Q: What does ωB97M-V//r2SCAN+rVV10 with a CCSD(T) cluster correction give for the reaction Si3H8(g) + H* → Si2H5* + SiH4(g) (exchange with a surface group; the molecule's Si atom gives one of its own H atoms to the leaving group, and takes the surface's) at a surface Si atom on Si(001)-(2×1):H (surface cell area 2.36 nm²) (remark: not checked against measurements)?
A: The reactant adsorption energy (negative if bound) is -0.59 eV, the ΔE_rxn from the separated reactants to the separated products is -0.48 eV, the ΔE_rxn from the separated reactants to the adsorbed products, prior to desorption is -0.69 eV and the product desorption energy is 0.22 eV.

Q: What does HSE06-D3(BJ)//r2SCAN+rVV10 with a ωB97M-V cluster correction give for the etch step (*Ge)(*GeH)2GeH + HCl(g) → (*Ge)(*GeH)GeHCl + *GeH2 (HCl breaking the Ge-Ge chain bond) on Ge(110), with one H on each top Ge atom (1.36 nm² cell) (remark: not checked against measurements)?
A: The E_ads of the reactant (negative if bound) is -0.14 eV and the reaction energy ΔEr (product relative to isolated reactants) is 0.34 eV.

Task: estimate the r2SCAN+rVV10 result for the reaction AsH3(g) → AsH2* + H* (dissociative adsorption) at the two atoms of one dimer (bare Si and bare Si) on clean Ge(001)-(2×1) with its surface layer replaced by Si (surface cell area 2.56 nm²) (remark: not checked against measurements).
Answer: reactant adsorption energy (negative if bound) -0.98 eV and ΔE_rxn from the separated reactants to the product -2.55 eV

Task: estimate the r2SCAN+rVV10 result for the ligand transfer O* + Hacac → O-H* + acac*, which hands acac to a top Al atom (originally bonded to 3 O) on bare (0001) surface of α-Al2O3 (surface unit cell of 1.37 nm²) (remark: not checked against measurements).
Answer: reactant adsorption energy before reaction (negative means binding) -2.11 eV and ΔE from the separated reactants to the product -3.13 eV

Q: What does RPBE//r2SCAN+rVV10 give for the reaction O-GaCl2* + H2O → O-GaCl(OH)* + HCl (co-reactant's ligand exchange; following O-H* + GaCl3 → O-GaCl2* + HCl; the grafted Ga is bonded to one O and one OH of the surface) on a-InGaZnO4 slab with a surface OH concentration of 6.9 per nm² (1.16 nm² surface cell) (remark: not checked against measurements; one patch of a glass that a learned potential made)?
A: The E_ads before reaction (negative = bound) is -0.22 eV, the ΔE_rxn (separated reactants → separated products) is 0.66 eV, the reaction energy from separated reactants to separated products at the most favorable site found is 0.53 eV, the energy of the adsorbed products relative to the separated reactants, prior to desorption is 0.67 eV and the gaseous product desorption energy is -0.01 eV.

Task: estimate the rev-vdW-DF2//r2SCAN+rVV10 result for the reaction O-H* + GeCl4 → O-GeCl3* + HCl (first ligand exchange) on α-cristobalite SiO2(101) with 4.9 single silanols per nm² (1.63 nm² cell) (remark: not checked against measurements).
Answer: E_ads before reaction (negative = bound) -0.39 eV, ΔE_rxn (separated reactants → separated products) 0.09 eV, energy of the adsorbed products relative to the separated reactants, prior to desorption -0.30 eV and gaseous product desorption energy 0.39 eV

Q: What does HSE06-D3(BJ)//r2SCAN+rVV10 give for the reaction N-H* + Si2H6 → N-SiH3* + SiH4 (first ligand exchange) on β-Si3N4(0001) surface with 6.0 NH2/nm² and 6.0 NH/nm² (surface cell area 1.50 nm²) (remark: not checked against measurements)?
A: The reactant adsorption energy (negative if bound) is -0.44 eV, the ΔE_rxn from the separated reactants to the separated products is -0.71 eV, the ΔE_rxn from the separated reactants to the adsorbed products, prior to desorption is -0.98 eV and the product desorption energy is 0.27 eV.

Task: estimate the r2SCAN+rVV10 result for the reaction SiMe3(NMe2) → SiMe3* + NMe2* (dissociative adsorption) on HfO2 (amorphous, bare surface) (1.19 nm² surface cell) (remark: not checked against measurements; one patch of a glass that a learned potential made).
Answer: E_ads before reaction (negative = bound) -1.77 eV, ΔE_rxn (separated reactants → product) -2.39 eV and reaction energy (from the separated reactants to the product, at the best site found) -2.70 eV